DFT results

Formula  Space group  System  Functional  Remark  Result
clean Co(0001)  -  tricarbonyl(trimethylenemethane)ruthenium adsorbed on a full inhibitor layer of 3-hexyne (bound by hexyne → C6H9* + ½ H2; 3.4 per nm²), less one molecule per cell,, 1.47 nm² cell  transition-state theory on optB88-vdW//r2SCAN+rVV10  not checked against measurements; the reference layer relaxed to a lower form; with estimated vibrations  Arrhenius desorption activation energy of the intact molecule at 250 °C 0.87 eV; log10 of the rate coefficient for molecular desorption in s⁻¹ at 150 °C 8.1; log10 of the rate coefficient for molecular desorption in s⁻¹ at 250 °C 10.1; log10 of the rate coefficient for molecular desorption in s⁻¹ at 350 °C 11.4
clean W(110)  -  bis(diethylamino)silane adsorbed on a full inhibitor layer of aniline (bound by aniline → C6H6N* + ½ H2; 2.0 per nm²), less one molecule per cell,, 1.48 nm² cell  r2SCAN+rVV10  not checked against measurements  adsorption energy of the intact molecule, negative when bound -4.09 eV
titanium diboride  P6/mmm, hexagonal  Cu dissolved, rich limits set by the pure elements or spontaneous vacancies, ignoring other compounds  RPBE on r2SCAN geometries  the same calculation in r2SCAN missed its lab check; may not be converged with the cell's size; this route is in doubt  Ti-rich equilibrium activation enthalpy of diffusion via V_Ti, with its most stable site as the zero of energy 12.39 eV; activation energy for Ti-vacancy-mediated diffusion at equilibrium under B-rich conditions, referenced to the most stable site 6.45 eV
clean Mo(110)  -  reaction MoO2Cl2 → MoO2Cl2* (between the inhibitors) at a full inhibitor layer of butanoic acid (bound by nPrCOOH → C4H7O* + O* + ½ H2; 3.9 per nm²), 1.54 nm² cell  r2SCAN+rVV10  not checked against measurements; a lower path may exist; the inhibitors move aside, over an unknown barrier; the top may be a constrained point on the way into the layer  E$_{TS}$ − E(separated reactants) -0.36 eV; activation energy from the adsorbed state 1.06 eV
F-terminated 4H-SiC(0001) (one F per surface Si atom)  -  etch step (*C)3SiF + HF(g) → (*C)2SiF2 + *CH (HF breaking the Si-C back bond), 0.98 nm² cell  r2SCAN+rVV10  on the hexagonally stacked one of this polytype's two terraces; charges from the smooth valence density  q$_{Bader}$(TS) summed over the atoms from the gas -0.21 e; net charge of the gas-derived atoms from Bader analysis of the adsorbed product state -0.96 e
monoclinic HfO2  P21/c  B migration by the interstitial mechanism, path: the lowest for long-range travel along one line, charge +3  HSE06  a rival form or path lies close; not checked against measurements  pressure derivative of the migration barrier, dE_m/dP -5.4 Å³; strain derivative of the migration barrier for biaxial strain in the (001) plane (tensile positive) -107 meV/%; change in migration barrier per unit tensile strain, uniaxial stress along [100] 39 meV/%
NaLi5Sn4  R3m  r2SCAN structure  r2SCAN + SOC + Boltzmann transport with a constant mean free path  not checked against measurements  transverse orbital magnetoresistance ratio averaged over three axes for field times mean free path of 100 T nm 2.4 %; transverse orbital magnetoresistance ratio averaged over three axes for field times mean free path of 1000 T nm 57 %; relative resistivity change from orbital motion in a longitudinal magnetic field, averaged over three axes at Bℓ = 100 T nm 1.2 %; relative resistivity change from orbital motion in a longitudinal magnetic field, averaged over three axes at Bℓ = 1000 T nm 22 %
single K atom on freestanding monolayer h-BN with a divacancy  -  at the transition state for passing through  r2SCAN+rVV10  -  sheet distortion energy (E$_{dist}$) 2.07 eV
Nb$_{4}$N$_{3}$  I4/mmm, tetragonal  W$_\text{i}$ migration  HSE06 on r2SCAN geometries  not checked against measurements; a lower path may be missing; a hybrid on so coarse a k-mesh is unreliable in a metal  activation energy for migration within the (001) plane 2.64 eV
(101)-oriented α-cristobalite SiO$_{2}$ with a single-silanol surface concentration of 4.9 × 10¹⁴ cm⁻²  -  C atom (in C9H17N2O3Zr; bonded to 3 H and N; one of 3 alike) of the adsorbed product of the step O-Zr(C5H5)(NMe2)2* + O3 → O-Zr(C5H5)(NMe2)(NMeCH2-OOOH)* (earlier: ZrCp(NMe2)3 binds at O-H and loses NMe2 as HNMe2), coverage 0.61 per nm²  PBEsol ΔSCF on r2SCAN+rVV10 geometries  not checked against measurements; the product may have lower forms  C 1s core-level shift relative to C bonded to 3 H and N in gas-phase ZrCp(NMe2)3 0.20 eV
InGaZnO$_{4}$ (amorphous, quench rate = 3 K/ps)  -  In atom (bonded to 6 O; 2.81 Å from the defect) at an O vacancy holding two H (charge +2; as one H on metal and a hydroxyl; the missing O was bonded to 3 In and 1 Zn; nearest metals In at 2.1 Å, In at 2.1 Å, In at 2.6 Å, Zn at 2.7 Å and Ga at 3.2 Å)  r2SCAN  not checked against measurements; a learned potential made the glass; without the cell's charged background, about 0.2 eV higher per unit of positive charge; with the core hole its sign may differ  initial-state In 1s core-level binding energy shift relative to the In average in the defect-free film -0.15 eV; defect-induced initial-state shift in the In 1s binding energy of the same atom 0.18 eV
amorphous InZnO_x (In/Zn = 1/2)  -  O atom (bonded to 2 In and 1 Zn; to 2 In and 2 Zn without the defect; 3.46 Å from the defect) at an O vacancy holding one H (charge +1; as H on metal; the missing O was bonded to 1 In and 2 Zn; nearest metals Zn at 1.9 Å, In at 2.0 Å, Zn at 2.0 Å, In at 3.2 Å and Zn at 3.3 Å)  r2SCAN  not checked against measurements; a learned potential made the glass; without the cell's charged background, about 0.2 eV higher per unit of positive charge; with the core hole its sign may differ  initial-state O 1s core-level binding energy shift relative to the O average in the defect-free film -0.01 eV; defect-induced initial-state shift in the O 1s binding energy of the same atom -0.16 eV
a Si dangling bond (backed by three N) near the interface of Si3N4 on the polar faces of GaN  -  5.1 Å into the amorphous Si3N4 from interface 2, the N face, (000-1), of GaN against Si3N4, total charge 0, reaction: Si• + HF → Si-F + H  r2SCAN+rVV10  one path at one site in one model; the start was held apart, and is no minimum; the path dips below its start; not checked against measurements  ΔE = E$_{final}$ − E$_{initial}$ -0.33 eV
a-InGaZnO (In:Ga:Zn = 1:3:6)  -  O atom (bonded to 1 In, 1 Ga and 1 Zn; 3.15 Å from the defect) at interstitial H (charge -1; as H on metal; nearest metals Zn at 1.7 Å, In at 1.8 Å, In at 2.7 Å, Zn at 3.3 Å and In at 3.4 Å)  HSE06 on r2SCAN geometries  such values missed their lab check; a learned potential made the glass; usually not the lowest form at this charge  ¹⁷O quadrupole coupling C_Q (eQV_zz/h) 6.16 MHz
the gas-phase reaction Rh(allyl)(C2H4)2 + H2 → RhH(C2H4)2 + propene  -  -  transition-state theory on CCSD(T)//PBE0-D3(BJ)  not checked against measurements; the saddle lies below the separated products; oxidative addition wasn't searched  common logarithm of the pseudo-unimolecular rate constant in s⁻¹ at 200 °C with the co-reactant at 100 Pa -1.1; common logarithm of the pseudo-unimolecular rate constant in s⁻¹ at 300 °C with the co-reactant at 100 Pa -0.3; common logarithm of the pseudo-unimolecular rate constant in s⁻¹ at 400 °C with the co-reactant at 100 Pa 0.3
Si(100)-2×1 saturated with one NH$_{2}$ and one H per dimer (NH$_{2}$ groups aligned on one side of the row)  -  band of the antisymmetric N-H stretch of weakly hydrogen-bonded NH2 bonded to Si (one mode per cell) at the reacting site after the step N-H* + MoO2Cl2 → N-MoO2Cl* + HCl, 1.2 nm² cell  PBEsol  the product may have lower forms  harmonic vibrational wavenumber ν̃ 3527 cm⁻¹
beta-silicon nitride  P6$_{3}$/m, hexagonal  point defect Pt$_\text{Si}$, charge -3, spin 1/2, about C1 symmetry, nucleus: Si with 4 N at 1.70 to 1.76 Å, 2.84 Å from the atom with the most spin  PBEsol on HSE06 geometries  -  spin density integrated over the atom's Voronoi cell 0.019 electrons
WC  P-6m2  free-standing 0.99 nm thick (0001) film, 7 atomic layers, both faces W-terminated, 300 K, current along [1-100]  PBEsol + non-self-consistent spin-orbit coupling on rescaled r2SCAN geometries  not checked against measurements  ballistic conductance per unit width at E − E$_{F}$ = -0.2 eV 6.96 G₀/nm; ballistic conductance per unit width at E − E$_{F}$ = -0.1 eV 6.97 G₀/nm; ballistic conductance per unit width at E − E$_{F}$ = +0.1 eV 6.56 G₀/nm; ballistic conductance per unit width at E − E$_{F}$ = +0.2 eV 6.08 G₀/nm
PdCd  P4/mmm  -  LAK  not checked against measurements  Fermi surface area (both spin channels included) 26.2 Å⁻²; ⟨v$_{F}$⟩ 12.5 ×10⁵ m/s; DOS at E$_{F}$ 0.236 states/(eV atom)
the aqueous cleavage of the Ga-As bond of GaCl2(H2O)-AsH2 (a cluster model of GaAs) by HCl  -  3 further explicit waters, etchant at 1 mol/L, its parts already together, a path on which the metal first binds the new group  PBE0-D3(BJ)/SMD//B3LYP-D4  this method missed its lab check; the change with temperature is unreliable; the metal has fewer neighbors than in many solids, so may react far more easily than its film; the metal may hold too few waters; ωB97M-V's barriers on metals are below measured ones  log₁₀(k$_{TST}$/s⁻¹) per bond (80 °C, [preassociated etchant] = 1 M) 5.1
Ni(100) surface carrying 1.0 adsorbed sulfur atoms per nm², with no termination before adsorption  -  0.96 nm² cell  r2SCAN+rVV10  from a provisional projection  mean ICOHP of the intact Ni–Ni back bonds before modification, for surface Ni bonded to 1 S of the added atoms -1.15 eV; ICOHP_avg,after of retained Ni–Ni back bonds for surface Ni coordinated by 1 added S -1.02 eV
Sn-substitutional Al in freestanding ML 1T-SnS$_{2}$  -  -  HSE06  one charge is never the lowest in HSE06 (negative U); such values missed their lab check  ε(0/1+) − E$_{v}$ 1.33 eV; E$_{c}$ − ε(0/1+) 1.19 eV; defect level ε(+1/0) with respect to the vacuum level -6.11 eV; ε(1-/0) − E$_{v}$ 0.76 eV; E$_{c}$ − ε(1-/0) 1.76 eV; defect level ε(0/-1) with respect to the vacuum level -6.68 eV
AlClI$_{2}$(ads) → AlClI(ads) + I(ads) on CoAl(110) with mixed Al/Co termination  -  -  r2SCAN+rVV10//rev-vdW-DF2  the same calculation in rev-vdW-DF2 missed its lab check; the slab's lower magnetic state isn't used  transition-state energy relative to the gas-phase reactant -3.67 eV
reaction Ru(C6H6)(tmm)* + O* → Ru(CH2C(CH)CH2)(C6H6)* + OH* on Ru(0001)  -  tmm: trimethylenemethane  RPBE//rev-vdW-DF2  this method puts whole depositions too far uphill  energy of reaction with all species adsorbed separately -1.44 eV
head-to-tail 90° domain boundary parallel to (011) in orthorhombic ZrO$_{2}$ (space group Pca21)  -  a twin that exchanges b and c, by the operation (a,c,b)  HSE06 on r2SCAN+rVV10 geometries  not checked against measurements  domain wall energy per unit area 232.2 mJ/m²; rigid-wall hopping barrier for one step, O staying in its cation tetrahedron 4.4 mJ/m²
a-InGaZnO (In:Ga:Zn = 1:3:2)  -  Ga atom (bonded to 4 O; 3.57 Å from the defect) at interstitial H (charge -1; as H on metal; nearest metals Zn at 1.7 Å, Zn at 1.7 Å, Ga at 2.8 Å, Ga at 3.0 Å and Ga at 3.4 Å)  r2SCAN  such values missed their lab check; a learned potential made the glass; usually not the lowest form at this charge; the sign means little, as η is near 1  C_Q(⁷¹Ga) 12.6 MHz; EFG tensor asymmetry 0.95
atomic sulfur on clean p(2×2)-reconstructed Ge(100) with asymmetric dimers  -  coverage 0.78 per nm²  r2SCAN+rVV10  -  Bader charge on the adsorbate (net, positive for electron loss) -0.73 e; change in vacuum level on adsorption 0.22 eV; absolute Hirshfeld spin moment of the adsorbate 0.00 Bohr magnetons
clean Rh(111)  -  surface Rh atom (bonded to 9 Rh, and to Cl of the adsorbate; level with the adsorbate-free surface's top heavy atom; one of 3 alike) beside the adsorbed product of the step TiCl4 → TiCl3* + Cl*, coverage 1.01 per nm²  RPBE ΔSCF on r2SCAN+rVV10 geometries  its lab check passed, but had no case like this; the product may have lower forms  Rh 3d5/2 binding energy (referenced to the Fermi level, calibrated to one measured line) 306.90 eV; binding energy offset of the rhodium 3d5/2 photoemission peak from the substrate's own peak -0.32 eV
fluorosilicate glass (SiOF) with 7% F (modelled as Si36F8O68)  -  reaction Si-F + HF → Si-F + HF of one molecule with one Si-F bond, at one 1.59 Å bond picked as typical, with the attacked Si bonded to 1 F and 3 O, and the leaving F to 1 Si, with the molecule beside it, before it reacts  r2SCAN+rVV10  the glass is a bond-switching model  atoms-in-molecules (AIM) charge on the Si undergoing attack 3.28 e; partial charge (Bader) on the leaving F -0.85 e; Bader charge q of the F from the incoming molecule -0.81 e; Bader charge on the transferred H atom 0.80 e
the gas-phase reaction Ge(allyl)Me3 → GeMe3 + allyl  -  -  r2SCAN-D4//PBE0-D3(BJ)  not checked against measurements  BDE_298 240.9 kJ/mol
tantalum metal  Im$\bar{3}$m, cubic  free-standing (111) nanofilm (thickness 0.48 nm), 5 atomic layers  RPBE on rescaled r2SCAN geometries  this method missed its lab check on elements' work functions  electron work function 3.55 eV
the gas-phase dissociative ionization e⁻ + MePO3H2 → CH3P(O)OH⁺ + OH + 2 e⁻  -  parent molecule: methylphosphonic acid  PBE0-D3(BJ)//ωB97X-D3(BJ)  not checked against measurements  minimum energy thermochemically required for the reaction at 0 K 12.53 eV